Calculated properties

Crystal & Functional & Zero-point energy change on adsorption [eV] & Work function change on adsorption (one adsorbate per 1.0 nm²) [eV] & Highest harmonic wavenumber of the adsorbate [cm-1] \\
\hline
Al(N(CH$_3$)$_2$)2Cl on Al-terminated NiAl(100) & rev-vdW-DF2 & 0.05 & -0.15 & 2993 \\